- InY2P(11-20) surface [R-3m], 7.7 Å thick film: HISS DOS within ~0.2 eV of E_F 0.407 states/eV per atom
- Au2Ag6Sb, (010) film, about 13 Å thick (on the ordered crystal's own axes): mBEEF DOS within ~0.2 eV of E_F 0.311 states/eV per atom
- Zn5Sc4Sr [P4/mmm]: HSE06 hybrid DFT DOS within ~0.2 eV of E_F 0.527 states/eV per atom
- Al5Ni2CoRu2(110) surface [P4mm], 8.3 Å thick film: r2SCAN+rVV10 DOS within ~0.2 eV of E_F 0.492 states/eV per atom
- IrRu3(11-20) surface [P-6m2], 8.1 Å thick film: OFR2 DOS within ~0.2 eV of E_F 1.441 states/eV per atom
- InPd4Y5 [P4/mmm]: r2SCAN+SOC DOS within ~0.2 eV of E_F 0.546 states/eV per atom
- VTaC2 [C2/m], (100) surface, 19.4 Å film: vdW-DF DOS within ~0.2 eV of E_F 0.430 states/eV per atom
- Ti5Ru6Al [Immm], (001) surface, 12.9 Å film: r2SCAN+SOC DOS within ~0.2 eV of E_F 0.483 states/eV per atom
- TaPd3 [Pmmn], (100) surface, 4.5 Å film: r2SCAN meta-GGA DOS within ~0.2 eV of E_F 0.683 states/eV per atom
- Ti2HfN2 [Immm]: DFT (PBEsol) DOS within ~0.2 eV of E_F 0.385 states/eV per atom
- PdLaMg(10-10) surface [P-62m], 13.2 Å thick film: r2SCAN+SOC DOS within ~0.2 eV of E_F 0.807 states/eV per atom
- NiCu3 [P-6m2], (11-20) surface, 6.2 Å film: r2SCAN meta-GGA DOS within ~0.2 eV of E_F 0.525 states/eV per atom, spin polarization P close to the Fermi level -35.88 %, maximum site-projected spin moment 0.755 μB
- CrRh2Co [I4/mmm], (100) surface, 7.4 Å film: r2SCAN meta-GGA DOS within ~0.2 eV of E_F 1.134 states/eV per atom, spin polarization P close to the Fermi level 20.35 %, maximum site-projected spin moment 3.415 μB
- Zn5ScMg4(110) surface [P4/mmm], 4.6 Å thick film: HSE06 hybrid DFT (remark: doubtful: the cells may differ in a second way, such as a distortion that only some of them made, so their differences needn't come from the stated change) DOS within ~0.2 eV of E_F 0.305 states/eV per atom
- AuAg3In8 [Pm-3m], (111) surface, 3.8 Å film: r2SCAN meta-GGA (remark: doubtful) DOS within ~0.2 eV of E_F 0.544 states/eV per atom
- TaNiSi [P-62m], (10-10) surface, 10.6 Å film: HISS DOS within ~0.2 eV of E_F 0.372 states/eV per atom